Q: What does mBEEF give for the Nb4Pt (100) surface (Fmmm, #69) (slab thickness = 6.9 Å) (remark: doubtful: it includes the strain energy of another functional's geometry)?
A: The surface energy is 2.6 J/m².